First-principles data

Compound	Space group	Method	Remark	E_f [eV per atom]
Zr3PtS6Se2	P3m1	HSE06+D3(BJ)	doubtful: it includes the strain energy of another functional's geometry	-1.44